Computed values

compound, symmetry, case, method, remark, "distance from the Al atom to its nearest neighbour, N (charge -2) [Å]"
h-BN, #194, aluminum in an interstitial position (Al_i), r2SCAN+rVV10, this charge state isn't settled, 1.84